Computed values

Mg2Al3B10 (P6/mmm, #191), silver-for-magnesium substitution (AgMg), 12.5% Ag-doped / r2SCAN meta-GGA (remark: doubtful: differences from other cells or methods may come from unequal k-meshes, smearings or other settings) / electronic DOS in a window of about ±0.4 eV centered on the Fermi energy 0.106 states/eV per atom
Nb5Al3 (I4/mcm, #140) / HSE06 hybrid DFT / electronic DOS in a window of about ±0.4 eV centered on the Fermi energy 0.519 states/eV per atom
Zr6CoSn2 (P-62m, #189), neutral tin vacancy (VSn), 27 atoms per supercell / HSE06 hybrid DFT (remark: doubtful: a missing or small moment may come from starting with too little spin, or none) / electronic DOS in a window of about ±0.4 eV centered on the Fermi energy 0.739 states/eV per atom
La3Cu4P4 (Immm) / r2SCAN meta-GGA / electronic DOS in a window of about ±0.4 eV centered on the Fermi energy 0.367 states/eV per atom
AgNiTe2 (R-3m, #166), lead-for-silver substitution (PbAg), 1 in every 7 substituted / SOGGA / electronic DOS in a window of about ±0.4 eV centered on the Fermi energy 0.555 states/eV per atom
IrRh5Al6 (C2/m, #12) / BEEF-vdW / electronic DOS in a window of about ±0.4 eV centered on the Fermi energy 0.343 states/eV per atom
Ti5VC3N3 (Pm, #6), neutral titanium vacancy (Vac_Ti) (next to 1 C and 5 N), 24 atoms per supercell / DFT-LDA / electronic DOS in a window of about ±0.4 eV centered on the Fermi energy 0.302 states/eV per atom
ScFe4Ga (F-43m, #216), hafnium-for-scandium substitution (HfSc), 1 in every 4 substituted / DFT (PBEsol) / electronic DOS in a window of about ±0.4 eV centered on the Fermi energy 0.816 states/eV per atom / spin polarisation of the electronic states near the Fermi level -6.14 % / total spin magnetic moment of the cell 23.92 Bohr magnetons / largest single-site spin moment (m_max) 1.660 Bohr magnetons
Sn4Se3S2 (Cm) / HSE06 hybrid DFT / electronic DOS in a window of about ±0.4 eV centered on the Fermi energy 0.342 states/eV per atom
Ag2AsS3 (Cm) / vdW-DF-cx / electronic DOS in a window of about ±0.4 eV centered on the Fermi energy 0.393 states/eV per atom
Ni3Ti-type TiPd3, arsenic-for-titanium substitution (AsTi) (site 2 of 2), 25% As-doped / AM05 / electronic DOS in a window of about ±0.4 eV centered on the Fermi energy 0.525 states/eV per atom
SrCu2Al3 (Cmcm, #63) / r2SCAN meta-GGA / electronic DOS in a window of about ±0.4 eV centered on the Fermi energy 0.216 states/eV per atom